Simulation summary

Calculations on the reaction aniline → NHPh* + H* (by N-H scission, on the surface's metal atoms) on (2×2) oxygen-covered Ru(0001) surface (¼ ML in threefold hcp sites) (cell footprint 1.01 nm²) with optB88-vdW//r2SCAN+rVV10 (remark: not checked against measurements) yield a ΔE$_{rxn}$ (separated reactants → adsorbed products) of -0.89 eV.

With optB88-vdW//rev-vdW-DF2, we obtain for AlH$_{3}$(N(CH$_{3}$)$_{3}$)* → AlH$_{3}$* + N(CH$_{3}$)$_{3}$* on the Mo(110) surface (remark: this method puts whole depositions too far uphill) a reaction energy E$_{rxn}$, non-interacting separate adsorbates of 0.53 eV.